DFT results

1. clean (100) surface of TiN, reaction [C2H5O]* + Ru(chd)(CO)3 → [C2H5O]Ru(chd)(CO)2* + CO (Ru(chd)(CO)3 = tricarbonyl(1,3-cyclohexadiene)ruthenium) at a full inhibitor layer of ethanol (bound by EtOH → C2H5O* + ½ H2; 6.7 per nm²), 1.78 nm² cell, gas at 10 Pa: transition-state theory on optB88-vdW//r2SCAN+rVV10 (remark: not checked against measurements; from a constrained structure, not a true saddle; its electronic state is in doubt; the final products' energy is unknown; with estimated vibrations) base-10 logarithm of the per-site net rate in s⁻¹ at 150 °C, assuming no competing reactions -62.9, base-10 logarithm of the per-site net rate in s⁻¹ at 250 °C, assuming no competing reactions -51.3, base-10 logarithm of the per-site net rate in s⁻¹ at 350 °C, assuming no competing reactions -43.3